Simulation summary

| formula | space group | system | method | remark | result |
|---|---|---|---|---|---|
| BaYIn2 | P4/mmm | neutral Ba vacancy defect (Vac_Ba), 32-atom cell | r2SCAN | - | average outward movement of the atoms coordinating the defect site -0.075 Å; max. displacement of host atoms 0.266 Å |
| Ta5NbIn2 | I4/mmm | - | HISS | - | V/N 18.6 A^3/atom |
| (110)-oriented RuIrCu surface | P4/nmm | 7.6 Å film | HSE06 | - | density of states within about 0.2 eV of the Fermi energy 0.598 states/eV per atom |
| Cd2Zn2SSe3 | Amm2 | Bi at the Se position (Bi_Se) (site 2 of 2), 1 in 12 | PET-OMat-S (machine-learned potential) | - | energy of substitution 2.59 eV |
| Ca2RhIn3 | R-3m | Ti at the Ca position (Ti_Ca), 1 in 8 | r2SCAN | - | spin polarization P close to the Fermi level 11.71 % |
| KAgF3 | Pnma | (100) surface, 9.2 Å film | AM05 | - | calculated band gap 0.00 eV |
| Pt7Ag5 | Cm | Ga at the Pt position (Ga_Pt) (site 5 of 7), 1 in 21 | HSE06 | doubtful: it includes the strain energy of another functional's geometry | energy of substitution -1.62 eV |
| La2CuSi | R3m | (11-20) surface, 6.3 Å film | PET-OMAD-S (machine-learned potential) | - | surface formation energy 0.98 J/m² |
| (110)-oriented Mg4Cu5Zn surface | P4/mmm | 6.5 Å film | r2SCAN | - | average nearest-neighbor distance ⟨d_NN⟩ 2.596 Å; vertical distance between the film's topmost and bottommost nuclei 4.672 Å; shortest interatomic contact 2.460 Å |
| Ti2NiAl | I4/mmm | - | PET-OMat-S (machine-learned potential) | - | V/N 14.7 A^3/atom |
| Li3Ca3Zn5Sn | Imm2 | - | PBEsol | - | density of states within about 0.4 eV of the Fermi energy 0.492 states/eV per atom |
| MgPb3S3Se | Cm | - | PBEsol | - | electron band mass 0.23 m_0 |